Calculated properties

According to DFT (PBEsol), a Te-for-Br substitution in Cs2IBr (space group I4/mmm) (1-in-8 doping, with -0.8% equibiaxial strain parallel to (001)) has a substitutional energy of 3.15 eV.
At the DFT (r2SCAN) level, a Si-for-Al substitution in C15 yttrium dialuminide (1-in-16 replacement) shows a substitutional energy of 0.05 eV.
At the SCAN level, a Zn-for-Al substitution (next to 10 Al and 3 Co) in Al5Co2 (space group P63/mmc) (1-in-20 replacement) (remark: doubtful: it includes the strain energy of another functional's geometry) shows a substitutional energy of 0.55 eV.
According to DFT (PBE), an Al-for-Si substitution (site 6 of 6) in Si6CGe5 (space group P3m1) (1-in-18 replacement) (remark: doubtful: it includes the strain energy of another functional's geometry) has a substitutional energy of 0.44 eV.
According to MACE-MPA-0 (machine-learned potential), an O-for-N substitution in In4NPAs2 (space group P1) (1-in-4 replacement) has a substitutional energy of -2.95 eV.
At the vdW-DF-cx level, a Zr-for-Y substitution in InSc2YN4 (space group I-4m2) (1-in-4 replacement) (remark: doubtful: it includes the strain energy of another functional's geometry) shows a substitutional energy of -0.27 eV.
At the SevenNet-0+D3(BJ) (machine-learned potential) level, a Pb-for-Bi substitution (next to 1 Se and 5 Te) in Bi3SbSeTe5 (space group P1) (1-in-9 replacement) shows a substitutional energy of -0.12 eV.
At the optB88-vdW level, Te substituting for As in MgCdSi2As4 (space group I-4) (1 in 20) (remark: doubtful: it includes the strain energy of another functional's geometry) shows a substitutional energy of 0.83 eV.
At the DFT (r2SCAN) level, a Sn-for-In substitution in InScYN3 (space group Imm2) (1-in-9 replacement) shows a substitutional energy of 1.26 eV.
According to DFT (PBEsol), a vanadium-for-Ti substitution (site 2 of 2) in TaTi2HfSi8 (space group Pm) (1-in-4 replacement) has a substitutional energy of 1.09 eV.
At the DFT (PBE) level, S substituting for P (3-fold site) in MoNiP (space group P-62m) (1 in 9) shows a substitutional energy of 1.52 eV.
At the DFT (LDA) level, a Sn-for-In substitution (site 1 of 2) in AlGa2In2As5 (space group Cm) (1-in-6 replacement) (remark: doubtful: it includes the strain energy of another functional's geometry) shows a substitutional energy of 0.73 eV.
According to PBE+D3(BJ), an As-for-S substitution (site 2 of 3) in Pt2S3Te (space group P3m1) (1-in-12 replacement) has a substitutional energy of 0.29 eV.
At the SevenNet-0 (machine-learned potential) level, a F-for-O substitution (next to 1 Zr) in PZT 50/50 (space group P4mm) (1-in-18 replacement) shows a substitutional energy of -0.53 eV.
According to PET-OMat-S (machine-learned potential), a Pd-for-Cu substitution in theta-CuAl2 (space group I4/mcm) (1-in-8 replacement) has a substitutional energy of -1.10 eV.
According to PET-OMat-S+D3(BJ) (machine-learned potential), Cd substituting for Y (6-fold site) in Y4As2S3 (space group P-6m2) (1 in 12) has a substitutional energy of 4.05 eV.
At the PET-MAD-S 1.6 (machine-learned potential) level, In substituting for Sn in Hf2CSn MAX phase (space group P63/mmc) (1 in 8) shows a substitutional energy of 0.07 eV.
At the DFT (PBEsol) level, a Cs-for-K substitution in Laves phase Bi2K (1-in-8 replacement) shows a substitutional energy of -0.04 eV.
According to MACE-MPA-0 (machine-learned potential), a Cd-for-In substitution in InAgAu3 (space group P3m1) (1-in-6 replacement) has a substitutional energy of 0.21 eV.
According to DFT (r2SCAN), Cd substituting for Ga (site 2 of 4) in Ga4N3P (space group P3m1) (1 in 16) has a substitutional energy of 1.06 eV.
At the revTPSS level, a Cu-for-Ni substitution in C15b Laves phase Ni4MgCa (1-in-16 replacement) (remark: doubtful: it includes the strain energy of another functional's geometry) shows a substitutional energy of 0.05 eV.
According to optB88-vdW, As substituting for Si (next to 5 Ge and 5 W) in WGeSi (space group Cm) (1 in 12) (remark: doubtful: it includes the strain energy of another functional's geometry) has a substitutional energy of 0.87 eV.
According to rev-vdW-DF2, a Ge-for-As substitution in ZnCdAs4 (space group F222) (1-in-16 replacement) (remark: doubtful: it includes the strain energy of another functional's geometry) has a substitutional energy of 0.95 eV.
According to MACE-MPA-0 (machine-learned potential), a Ga-for-C substitution in calcium cyanamide (space group R-3m) (1-in-8 replacement) has a substitutional energy of 3.51 eV.